Calculations on the GaN–amorphous La0.8Nb0.2O1.7 interface with r2SCAN with hybrid band edges (remark: a learned potential made the glass) yield a valence band offset (barrier for holes from GaN into La0.8Nb0.2O1.7) of 0.563 eV. Calculations on the interface between crystalline W3Mo and amorphous Al2O3 with r2SCAN with HSE06 band edges (remark: a learned potential made the glass; doubtful) yield a hole Schottky barrier of 3.93 eV. With r2SCAN with HSE06 band edges, we obtain for crystalline Mo3Ni on amorphous Al2O3 with 2 O/nm² between them (remark: a learned potential made the glass; doubtful) a hole Schottky barrier of 3.963 eV. With r2SCAN with hybrid band edges, we obtain for the 4H-SiC–amorphous Al0.8La0.2O1.09N0.27 interface (remark: a learned potential made the glass) a valence band offset (barrier for holes from 4H-SiC into Al0.8La0.2O1.09N0.27) of 1.295 eV.